the gas-phase dissociative electron attachment e⁻ + WOCl4(OMe2) → WCl4(OMe2) + O⁻ | B2GP-PLYP-D3(BJ)//ωB97X-D3(BJ) (remark: not checked against measurements) | minimum energy thermochemically required for the reaction at 0 K 4.92 eV
non-crystalline CaMgSi$_{2}$O$_{6}$, reaction Si-O + H2O → Si-OH + H-O of one molecule with one Si-O bond, minimum over the sampled bonds of this type | rev-vdW-DF2 on r²SCAN+rVV10 geometries (remark: barely checked against measurements; a learned potential made the glass; probably about 0.2 eV too low, to judge by coupled cluster on molecules; the search is unsure in glasses with a metal) | ΔE‡ (relative to the separated gas molecule and glass) -0.12 eV
amorphous InGaZnO4 of low density (5.24 g/cm³), O atom (bonded to 1 In, 1 Ga and 1 Zn at 1.87 to 2.06 Å), defect-free, quenched sample 5 | LAK on r²SCAN geometries (remark: such values missed their lab check; a learned potential made the glass) | ¹⁷O quadrupole coupling constant (C_Q) 4.74 MHz
Li$_{2}$AuBi (space group No. 216), r²SCAN geometry | r²SCAN with spin–orbit coupling (remark: the lattice has imaginary phonons at 295 K in one or more functionals) | ⟨v$_{F}$⟩ 7.98 ×10⁵ m/s
bond cleavage in Mo(NH$_{2}$)Cl$_{3}$* yielding Mo(NH)Cl$_{3}$* and H* on the Mo/N-terminated (001) facet of β-phase Mo$_{2}$N | rev-vdW-DF2 (remark: this method missed its lab check) | forward barrier E$_{a}$,fwd, referenced to the adsorbed reactant 1.25 eV
OH-terminated amorphous SiO$_{2}$ (4.1 OH nm⁻²), reaction O-H* + Mo(cht)(CO)3 → O-Mo(CO)3(cht·H)* (Mo(cht)(CO)3 = tricarbonyl(cycloheptatriene)molybdenum) at a full inhibitor layer of acetic acid (bound by AcOH + OH* → C2H3O2* + H2O; 3.4 per nm²), less one molecule per cell,, in-plane cell area 1.45 nm², pressure of the gas 10 Pa | transition-state theory on ωB97M-V//r²SCAN+rVV10 (remark: not checked against measurements; one patch of a glass that a learned potential made; the slab has a lower form; with estimated vibrations) | k$_{B}$ T² d ln k/dT for the reaction from the adsorbed state at 250 °C 1.37 eV | log10[k(250 °C)/s⁻¹] for the adsorbed precursor state reacting -1.6 | log k$_{b}$ (base 10, backward reaction, s⁻¹) at 250 °C 1.6 | log₁₀ of the forward reaction rate per surface site (s⁻¹) at 250 °C, back reaction ignored -8.5
hexafluoroacetylacetone (enol) adsorbed on bare NiAl(110), coverage 1.08 per nm², intact | r²SCAN+rVV10 | deformation energy of the surface 0.79 eV | adsorbate strain energy (distortion/interaction analysis) 3.59 eV | interaction term of the adsorption energy, with adsorbate and surface in their deformed geometries -5.98 eV | change in nonlocal dispersion energy on adsorption -0.71 eV
the reaction Ti(NH)Br3* → TiNBr3* + H* on N/Ti-terminated TiN(100) | RPBE//rev-vdW-DF2 (remark: this method puts whole depositions too far uphill) | reaction energy relative to isolated adsorbed species, without coadsorbate interactions 0.94 eV